{"formula": "hexagonal ordered Cs0.5Rb0.5LuO2", "sg": "P6_3/mmc", "xc": "HSE06", "volume [Å³/atom]": 17.1}
{"formula": "monoclinic palladium dichloride", "sg": "P2_1/c", "xc": "r2SCAN+rVV10", "energy of formation [eV/atom]": -0.69, "experiment": "PdCl2 (phase not stated): formation enthalpy = -180 kJ/mol (298 K)"}
{"formula": "Li4SbO5", "sg": "P-1", "xc": "GGA-PBE", "energy of formation [eV/atom]": -1.68}
{"formula": "orthorhombic chromium(III) oxide chloride", "sg": "Pmmn", "xc": "PBE+U", "remark": "the magnetic order is undecided", "net moment [μB/atom]": 1.00}